First-principles data

AgCuRe2O8 (C2/m) | DFT-HSE06 | calculated minimum direct band gap: 2.25 eV | calculated band gap with SOC: 2.11 eV | calculated minimum direct band gap with spin-orbit coupling: 2.21 eV
ScBiF6 (No. 148) | DFT-r2SCAN | calculated minimum direct band gap: 5.86 eV | calculated band gap with SOC: 4.69 eV